Computed values

formula  symmetry  case  method  remark  result  measured
manganese arsenide  P6$_{3}$/mmc, No. 194  started as wurtzite  PET-OMat-S (machine-learned potential)  not the ground state  formation energy -0.03 eV per atom  formation enthalpy -57 kJ/mol (hexagonal, 298 K)
WPbBa$_{2}$O$_{6}$  I4/m, No. 87  -  MACE-MPA-0 (machine-learned potential)  without LO-TO splitting  highest zone-center phonon frequency 746 cm⁻¹  -
SnPtSe2S2  -  sheet, +1.5% biaxial strain in its plane  MACE-MPA-0+D3(BJ) (machine-learned potential)  -  lowest optical phonon at the zone centre (negative if imaginary) 82.65 cm⁻¹  -
CrV$_{3}$O$_{8}$  Cmmm, No. 65  +1.5% biaxial strain in the (001) plane  optB86b-vdW  -  net magnetic moment 0.41 μB per atom  -
Al3PAs2  I-4m2  -  PBE0  -  calculated band gap 2.83 eV  -
ordered Mg$_{0.5}$Cd$_{0.5}$GeO$_{3}$  R3, No. 146  on the lattice of MgCdSn2O6  DFT (PBE)  -  mean distance to the nearest neighbour 2.053 Å; mean distance from the Ge site to its 6 nearest neighbours 2.020 Å  -
ordered WGe$_{0.2}$Si$_{1.8}$  Fmm2, No. 42  -  DFT (PBE)  -  calculated band gap 0.00 eV  -
GaIn$_{2}$As$_{3}$  P3m1, No. 156  -  DFT (PBEsol)  without LO-TO splitting  highest zone-center phonon frequency 247 cm⁻¹  -